First-principles data

MgCu₂GeSe₄ (I4̄) was studied in r2SCAN meta-GGA, where its theoretical density equals 4.954 g/cm^3, its average nearest-neighbor distance ⟨dNN⟩ equals 2.427 Å, its a-axis length equals 5.646 Å, its c equals 11.35 Å and its average distance from the Ge site to its 4 nearest neighbors equals 2.410 Å.

TiGa₁₂ (Im3̄) was studied in GGA-PBEsol, where its theoretical density equals 6.628 g/cm^3, its average nearest-neighbor distance ⟨dNN⟩ equals 2.774 Å, its a-axis length equals 7.624 Å and its average distance from the Ti site to its 12 nearest neighbors equals 2.774 Å.

PbCd4Se5 (Imm2) was studied in HSE06 hybrid DFT, where its theoretical density equals 5.642 g/cm^3, its average nearest-neighbor distance ⟨dNN⟩ equals 2.688 Å, its a-axis length equals 4.381 Å, its cell length b equals 22.65 Å, its c equals 6.239 Å and its average distance from the Se site to its 4 nearest neighbors equals 2.726 Å.

KNaBeGeI₆ (R3) was studied in r2SCAN meta-GGA, where its theoretical density equals 3.626 g/cm^3, its average nearest-neighbor distance ⟨dNN⟩ equals 2.692 Å, its a-axis length equals 7.807 Å, its c equals 23.56 Å and its mean first-shell distance ⟨R⟩ for the I site equals 2.526 Å.

Within HSE06 hybrid DFT, K2RuO2F4 (C2/m) is found to have a theoretical density of 3.461 g/cm^3, an average nearest-neighbor distance ⟨dNN⟩ of 2.076 Å and an angle β between the conventional lattice vectors a and c of 92.38 degrees.

In the lab, U3Si (I4/mcm) shows a density of 15.6 g/cm³. U₃Si (I4/mmm) was studied in r2SCAN meta-GGA, where its theoretical density equals 16.28 g/cm^3, its average nearest-neighbor distance ⟨dNN⟩ equals 2.864 Å, its a-axis length equals 5.970 Å, its c equals 8.497 Å and its minimum pair distance r_min around U sites equals 2.780 Å.

Within r2SCAN meta-GGA, MoCrW (P4̄m2) is found to have a theoretical density of 12.38 g/cm^3, an average nearest-neighbor distance ⟨dNN⟩ of 2.530 Å, an a-axis length of 5.058 Å, a c of 6.958 Å and an average distance from the Mo site to its 16 nearest neighbors of 2.973 Å.

Ni₃Ir₂Si₅ (C2/m) was studied in r2SCAN meta-GGA, where its theoretical density equals 9.396 g/cm^3, its average nearest-neighbor distance ⟨dNN⟩ equals 2.317 Å, its a-axis length equals 13.29 Å, its cell length b equals 3.622 Å, its c equals 5.337 Å and its angle β between the conventional lattice vectors a and c equals 105.3 degrees.

Within r2SCAN meta-GGA, Pt₂CoAl₄ (P4/mmm) is found to have a theoretical density of 8.888 g/cm^3, an average nearest-neighbor distance ⟨dNN⟩ of 2.561 Å, an a-axis length of 4.205 Å, a c of 5.886 Å and an average distance from the Pt site to its 8 nearest neighbors of 2.566 Å.

Sc₈Ge₂N₂Se₃S (C2/m) was studied in r2SCAN meta-GGA, where its theoretical density equals 4.621 g/cm^3, its average nearest-neighbor distance ⟨dNN⟩ equals 2.495 Å, its a-axis length equals 12.78 Å, its cell length b equals 7.314 Å, its c equals 7.489 Å and its angle β between the conventional lattice vectors a and c equals 124.6 degrees.

Within r2SCAN meta-GGA, RbOsF6 (R-3m) is found to have a theoretical density of 4.969 g/cm^3, an average nearest-neighbor distance ⟨dNN⟩ of 2.028 Å, an a-axis length of 7.713 Å, a c of 7.583 Å and an average distance from the Os site to its 6 nearest neighbors of 1.900 Å.

Within r2SCAN meta-GGA, Sc₃Ga₂Al₃P₈ (Cmm2) is found to have a theoretical density of 2.783 g/cm^3, an average nearest-neighbor distance ⟨dNN⟩ of 2.413 Å, an a-axis length of 7.916 Å, a cell length b of 7.920 Å, a c of 11.48 Å and an average distance from the P site to its 4 nearest neighbors of 2.447 Å.

Within r2SCAN meta-GGA, Pb₂C (Fm3̄m) is found to have a theoretical density of 10.05 g/cm^3, an average nearest-neighbor distance ⟨dNN⟩ of 2.839 Å, an a-axis length of 6.557 Å and an average distance from the Pb site to its 4 nearest neighbors of 2.839 Å.

MnPt₆Ni₅ (Immm) was studied in r2SCAN meta-GGA, where its theoretical density equals 15.67 g/cm^3, its average nearest-neighbor distance ⟨dNN⟩ equals 2.622 Å, its a-axis length equals 3.854 Å, its cell length b equals 7.240 Å, its c equals 11.53 Å and its average distance from the Mn site to its 12 nearest neighbors equals 2.686 Å.

Within r2SCAN meta-GGA, BaLa2CuS5 (I4/mcm) is found to have a theoretical density of 4.955 g/cm^3, an average nearest-neighbor distance ⟨dNN⟩ of 2.594 Å, an a-axis length of 7.942 Å, a c of 13.58 Å and an average distance from the Cu site to its 4 nearest neighbors of 2.260 Å.

Within r2SCAN meta-GGA, RuPtCuAl₆ (P4mm) is found to have a theoretical density of 5.723 g/cm^3, an average nearest-neighbor distance ⟨dNN⟩ of 2.527 Å, an a-axis length of 4.283 Å, a c of 8.250 Å and an average distance from the Ru site to its 10 nearest neighbors of 2.577 Å.